Computed values

Compound  Case  Functional  Remark  Segregation energy from a substitutional site in bulk Ru (negative if bound) [eV]
Zr at the symmetric [1-210] tilt grain boundary with (20-21) boundary plane in hcp Ru  solute on the Ru site 1.3 Å away from the interface plane, boundary area of 0.72 nm² per solute atom  DFT-r2SCAN  this method missed its lab check  -0.47